Simulation summary

Calculations on a surface Hf atom (bonded to 6 O, and to Cl of the adsorbate; 1.3 Å below the adsorbate-free surface's top heavy atom) beside reacted GeCl4 (split into Cl3Ge (on O) and Cl (on Hf)) on OH-terminated amorphous HfO₂ (6.7 OH nm⁻²) (areal coverage of 0.84 per square nanometer) with HSE06 ΔSCF on r2SCAN+rVV10 geometries (remark: its lab check passed, but had no case like this; one small patch, and a learned potential made the glass; other products may be lower; less sure for a transition metal in a compound) yield a core-level Hf 4f7/2 binding-energy shift (relative to the substrate's own line) of 0.95 eV.